DFT results

CuNiO2 in C2/m by r2SCAN+U => elastic stiffness constant C$_{44}$ 107 GPa, elastic stiffness constant C$_{55}$ 35.4 GPa, elastic stiffness constant C$_{66}$ 62.4 GPa, elastic stiffness constant C$_{15}$ -14.6 GPa, elastic stiffness constant C$_{25}$ -14.2 GPa, elastic stiffness constant C$_{35}$ -46.2 GPa
Sr$_{2}$NiSbN in #123 by r2SCAN => N(E$_{F}$) 0.32 per eV per atom
TaRh$_{6}$Pt$_{2}$ in #12 by r2SCAN => DOS at the Fermi level (SOC included) 1.03 per eV per atom, cohesive energy with SOC 5.79 eV/atom
YNi$_{2}$Al in #59 by r2SCAN => intensity reflection coefficient at 450 nm 52 %, intensity reflection coefficient at 550 nm 58 %, intensity reflection coefficient at 633 nm 63 %, intensity reflection coefficient at 650 nm 63 %